Calculated properties

| compound | symmetry | case | method | remark | result |
|---|---|---|---|---|---|
| monoclinic Mo2WAl3O12 | C2/m | - | DFT (r2SCAN) | doubtful: the cells may differ in a second way, such as a distortion that only some of them made, so their differences needn't come from the stated change | electronic density of states near the Fermi level (within about 0.4 eV) 0.153 states/eV per atom; mixing enthalpy with respect to Cmmm WAlO4 and Cmmm MoAlO4 -39.38 meV/atom |
| trigonal VTaNbC3 | P3m1 | - | PET-OMat-S (machine-learned potential) | - | Hill shear modulus 177.3 GPa; Hill-averaged Young's modulus 442.3 GPa; C11 519.3 GPa; C12 171.7 GPa; C13 188.7 GPa; C33 488.3 GPa |
| tetragonal Ti3Au4(100) | I4/mmm | film 8.4 angstroms in thickness | DFT (r2SCAN) | - | surface formation energy 1.9 J/m² |
| tetragonal Ta2WRu9 | P4/mmm | V_Ru× defect (site 3 of 4), supercell size: 48 atoms | DFT (r2SCAN) | - | electronic density of states near the Fermi level (within about 0.4 eV) 1.003 states/eV per atom |
| tetragonal AgCuGa4 | P4/mmm | Zn_Ag defect, 1 out of 4 | DFT (r2SCAN) | - | substitution energy 0.0 eV |
| CaF2-type NiSi2 | - | Sc_Ni defect, 1 out of 8 | DFT (LDA) | - | electronic density of states near the Fermi level (within about 0.4 eV) 0.334 states/eV per atom |
| hexagonal Ni6In2BiSb | P-6m2 | V_Ni× defect (next to 2 In, 6 Ni and 3 Sb), supercell size: 30 atoms | DFT (r2SCAN) | - | electronic density of states near the Fermi level (within about 0.4 eV) 0.577 states/eV per atom |
| HfCu2 | P6/mmm | (11-20) surface, 6.3 Å film | DFT (r2SCAN) | - | electronic density of states near the Fermi level (within about 0.2 eV) 0.960 states/eV per atom |
| orthorhombic RbC(010) | Pnma | film 11.7 angstroms in thickness | DFT (r2SCAN) | doubtful: it includes the strain energy of another functional's geometry | surface formation energy 0.3 J/m² |
| orthorhombic K2PdS2 | Cmc21 | Pd_i× defect, 30-site supercell, all Δμ = 0 relative to the elemental phases | DFT-PBEsol | - | ΔEf 1.1 eV |
| monoclinic IrCu(100) | C2/m | film 10.7 angstroms in thickness | MS-B86bl | - | calculated band gap 0.0 eV |
| tetragonal GeP | I4mm | Ge_P× defect, supercell size: 32 atoms | DFT (r2SCAN) | - | electronic density of states near the Fermi level (within about 0.4 eV) 0.236 states/eV per atom |
| rhombohedral NaIn2BiI6 | R3 | V_In× defect (site 1 of 2), 30-site supercell, all Δμ = 0 relative to the elemental phases | DFT-PBEsol | - | ΔEf 0.9 eV |
| orthorhombic Rh5In6 | Immm | - | hybrid DFT (HSE06) | - | enthalpy of formation -0.6 eV per atom |
| tetragonal Fe5CoNi4 | P4/mmm | Li_Ni defect (site 2 of 2), 25% Li substitution | DFT (r2SCAN) | - | electronic density of states near the Fermi level (within about 0.4 eV) 0.655 states/eV per atom; electron spin polarization in an energy window around EF -61.13 %; net spin magnetic moment per cell 17.39 Bohr magnetons; max. atomic spin moment ms 2.876 Bohr magnetons |
| triclinic Gd2CuS2Te2O14 | P-1 | V_O× defect (site 7 of 7), supercell size: 42 atoms | hybrid DFT (HSE06) | doubtful | calculated largest eigenvalue gap in the neighborhood of the Fermi level 3.846 eV |
| CuAgIn4As2Te4 | C222 | - | DFT-PBEsol | doubtful: it relaxed to a cell whose proportions differ from the given one's by over 8% | mean atomic volume 30 Å3/atom |
| monoclinic Na3LiNpO5 | Cm | - | HISS | - | mean atomic volume 12 Å3/atom |
| tetragonal Pb4GeTe5(110) | I4 | film 14.2 angstroms in thickness | hybrid DFT (HSE06) | - | ⟨dNN⟩ 2.978 angstrom; slab thickness between the outermost nuclei 12.56 angstrom; min. internuclear distance 2.774 angstrom |
| stannite Cu2CdSnS4 | I-42m | Pd_Sn defect, 1 out of 4 | DFT (r2SCAN) | - | substitution energy 1.8 eV |
| hexagonal FeCN2(11-20) | P63/mmc | film 7.6 angstroms in thickness | hybrid DFT (HSE06) | not the ground state | net magnetic moment μ 1.0 Bohr magnetons per atom |
| monoclinic PdPt3Ni6 | Pm | - | HISS | - | electronic density of states near the Fermi level (within about 0.4 eV) 0.259 states/eV per atom; electron spin polarization in an energy window around EF -23.34 %; max. atomic spin moment ms 1.345 Bohr magnetons |
| trigonal CuAuAgIn2 | P3m1 | - | DFT (r2SCAN) | - | mean atomic volume 20 Å3/atom |
| orthorhombic MoBr3 | Pmmn | V_Mo× defect, supercell size: 32 atoms | hybrid DFT (HSE06) | - | calculated highest occupied to lowest unoccupied eigenvalue gap 0.667 eV; net spin magnetic moment per cell 0.000 Bohr magnetons; max. atomic spin moment ms 2.218 Bohr magnetons |